First-principles data

Formula; Theory; d_min(C–Pt), adsorbate C to surface Pt [Å]; d_min(O–Pt), adsorbate O to surface Pt [Å]; Longest C-C bond length in the adsorbate [Å]; Length of the longest C-O bond within the adsorbed species [Å]; Intramolecular C–H bond length of the adsorbed species [Å]
CC(O)CHC(O)O/Pt(111) adsorption system; rev-vdW-DF2; 1.97; 2.12; 1.52; 1.29; 1.10